HSE03 gives Pt4Au2Se3S3 (P3m1, no. 156) a N(E) within ~0.4 eV of EF of 0.185 states/eV per atom. r2SCAN+rVV10 gives Cs2NiRhS4 (P2/c) (-3% uniaxial strain along [010]) a N(E) within ~0.4 eV of EF of 0.298 states/eV per atom, a spin polarization P close to the Fermi level of 93.08 % and a largest single-site spin moment (m_max) of 0.961 Bohr magnetons. MGGAC gives W2Pb2S5Se3 (P3m1, no. 156) a N(E) within ~0.4 eV of EF of 0.377 states/eV per atom. PBEsol gives SrMgCoGa2 (P4/mmm, no. 123) (alternating spin-up and spin-down (001) planes) (remark: doubtful: the average over energy may be far from the value at the Fermi level itself, and can even change the other way) a N(E) within ~0.4 eV of EF of 0.585 states/eV per atom. r2SCAN predicts that SrCaNi8Sn4 (I422, no. 97) (biaxial ε∥ = +0.8%, (110) plane) has a N(E) within ~0.4 eV of EF of 0.694 states/eV per atom, an energy relative to the unstrained structure of 0.778 meV per atom and a mean biaxial stress (tension positive) of 1.073 GPa. PBEsol gives Hf6Co4Cu5Au (Amm2, no. 38) (under an applied pressure of 12 GPa) a N(E) within ~0.4 eV of EF of 0.706 states/eV per atom. rev-vdW-DF2 predicts that RuSe4 (C2/m, no. 12) has a N(E) within ~0.4 eV of EF of 0.393 states/eV per atom. PBEsol gives HfTi2N3 (C2/m, no. 12) (biaxial ε∥ = +0.5%, (010) plane) a N(E) within ~0.4 eV of EF of 0.387 states/eV per atom, an energy relative to the unstrained structure of 0.978 meV per atom and a mean biaxial stress (tension positive) of 3.213 GPa.